Computed values

compound; case; theory; remark; result
unsupported (010) nanosheet comprising 5 cationic layers of antipolar Pbca-ZrO2; hkl relative to a 10.1 Å × 5.3 Å × 5.1 Å cell, unpassivated; r²SCAN+rVV10; "not checked against measurements; the k-mesh can miss a band edge"; "ionisation energy I (mean of top and bottom faces) 8.16 eV; χ (mean of both faces) 4.51 eV; theoretical band gap Eg (counting any surface states) 3.65 eV"
free-standing (111) slab of nonpolar orthorhombic (Pbcn) Hf0.5Zr0.5O2 with 5 cation layers; bare slab biaxially strained by +3%, Hf and Zr on alternating cation planes, indices based on a 4.9 × 5.7 × 5.2 Å unit cell; one-shot HSE06 on r²SCAN+rVV10 orbitals and geometries; "this method missed its lab check; it may have no barrier to the lower form; only metastable; the k-mesh can miss a band edge"; "ionisation energy from the bulk band edge (polarisation's positive face) 8.16 eV; depth of the bulk valence band maximum below the vacuum level of the negative polar face 8.25 eV"
a free-standing (-111) film of 3 cation layers cut from monoclinic (P21/c) HfO2; bare; one-shot HSE06 on r²SCAN+rVV10 orbitals and geometries; "not checked against measurements; the k-mesh can miss a band edge"; "ionisation energy I (mean of top and bottom faces) 7.59 eV; χ (mean of both faces) 1.93 eV; theoretical band gap Eg (counting any surface states) 5.66 eV"
freestanding anatase (I41/amd) TiO2 (001) slab with 6 cation layers; -2% equibiaxial strain, adsorbate-free; one-shot HSE06 on r²SCAN+rVV10 orbitals and geometries; "this method missed its lab check; the k-mesh can miss a band edge"; mean bulk-based ionization potential (IP) of the top and bottom surfaces 8.12 eV
a free-standing (001) film of 6 cation layers cut from polar orthorhombic (Pca21) ZrO2; polar axis c, 1×2 cell, with 2 × (OH⁻ added on the positive face and H⁺ added on the negative face), doped with 2 Al for Zr and 1 O vacancy per 53 Å² cell, dopants in the middle layers; one-shot HSE06 on r²SCAN+rVV10 orbitals and geometries; "not checked against measurements; the doped film is only metastable; sensitive to the arrangement of H; the k-mesh can miss a band edge"; "ionisation energy of the positively polarised face 7.64 eV; VBM depth below the vacuum level of the negative polar face 6.45 eV; EA (positive polar face) 2.47 eV; electron affinity (negative polarization face) 1.29 eV; theoretical band gap Eg (counting any surface states) 5.17 eV"
4-cation-layer rutile (P42/mnm) GeO2(110) slab in vacuum; 1 adsorbed NH3 per face in a 2×1 cell (36 Å²); one-shot HSE06 on r²SCAN+rVV10 orbitals and geometries; "this method missed its lab check; sensitive to the arrangement of H; the k-mesh can miss a band edge"; mean bulk-based ionization potential (IP) of the top and bottom surfaces 6.78 eV